DFT results

Formula	Symmetry	System	Functional	Result
Ru (ruthenium)	P63/mmc, no. 194	pair of substitutional molybdenum (replacing ruthenium) and interstitial nitrogen atoms, supercell of 96 sites, pair distance 2.02 Å, 4 shared host neighbours, N with 5 neighbouring Ru	DFT (r2SCAN)	change in total relaxation volume on association of the two defects -0.3 Å^3; maximum host-atom displacement 0.14 Å; Bader charge on Mo 0.97 e; nearest Mo–Ru separation 2.59 Å; distance of the molybdenum atom from its nominal lattice position 0.12 Å; Bader charge on N -1.16 e
Cu (copper)	Fm-3m, no. 225	substitutional Ag-S pair (both on Cu sites), 4.38 Å pair in a 108-site cell, parent sites 4.37 Å apart, 2 host atoms common to both first shells	DFT (r2SCAN)	change in total relaxation volume on association of the two defects -0.3 Å^3; maximum host-atom displacement 0.07 Å; Bader charge on Ag -0.17 e; nearest Ag–Cu separation 2.58 Å; distance of the silver atom from its nominal lattice position 0.00 Å; Bader charge on S -0.75 e